fluorine substituting for oxygen in amorphous InGaZnO4 with a low density of 5.24 g/cm³, mean over sites; DD-PBE0 + transition-state theory with r2SCAN prefactors (remark: a learned potential made the glass; not checked against measurements; a lower hop is often missed; one hop doesn't show how mobile it is); log10 Γ for the lowest-barrier hop of F to another site, Γ in s⁻¹, q = +1, 100 °C: -4.6; log10 Γ for the lowest-barrier hop of F to another site, Γ in s⁻¹, q = +1, 250 °C: 0.5; log10 Γ for the lowest-barrier hop of F to another site, Γ in s⁻¹, q = +1, 400 °C: 3.4
an O vacancy in amorphous Ga2O3, mean over sites; HSE06 (relaxed in HSE06) + transition-state theory with r2SCAN prefactors (remark: a learned potential made the glass; not checked against measurements); lg(k/s⁻¹) of lowest-barrier vacancy hopping at 100 °C in charge state +2: 4.5
V_O defect in amorphous In-La oxide, In/La = 5/1, mean over sites; DD-PBE0 + transition-state theory with r2SCAN prefactors (remark: a learned potential made the glass; not checked against measurements; leaves out hops that are too fast for the theory, which lowers the mean); lg(k/s⁻¹) of lowest-barrier vacancy hopping at 100 °C in charge state +2: 7.3; lg(k/s⁻¹) of lowest-barrier vacancy hopping at 250 °C in charge state +2: 8.9
an O vacancy in amorphous Ga-Zn oxide (Ga:Zn = 5:1), mean over sites; HSE06 + transition-state theory with r2SCAN prefactors (remark: a learned potential made the glass; not checked against measurements; leaves out hops that are too fast for the theory, which lowers the mean); lg(k/s⁻¹) of lowest-barrier vacancy hopping at 100 °C in charge state +2: 3.5
amorphous indium gallium zinc oxide (In:Ga:Zn = 2:2:1 in atomic ratio) with interstitial fluorine, mean over sites; HISS + transition-state theory with r2SCAN prefactors (remark: a learned potential made the glass; not checked against measurements; a lower hop is often missed; one hop doesn't show how mobile it is); log10 Γ for the lowest-barrier hop of F to another site, Γ in s⁻¹, q = -1, 100 °C: -0.1; log10 Γ for the lowest-barrier hop of F to another site, Γ in s⁻¹, q = -1, 250 °C: 3.6; log10 Γ for the lowest-barrier hop of F to another site, Γ in s⁻¹, q = -1, 400 °C: 5.6
V_O defect in amorphous Ga-Zn oxide, Ga/Zn = 2/1, mean over sites; HISS + transition-state theory with r2SCAN prefactors (remark: a learned potential made the glass; not checked against measurements; in r2SCAN it would probably ionise first at most sites; a larger cell would probably lower r2SCAN's barrier at some sites); lg(k/s⁻¹) of lowest-barrier vacancy hopping at 100 °C in charge state 0: -15.8; lg(k/s⁻¹) of lowest-barrier vacancy hopping at 250 °C in charge state 0: -7.3; lg(k/s⁻¹) of lowest-barrier vacancy hopping at 400 °C in charge state 0: -2.6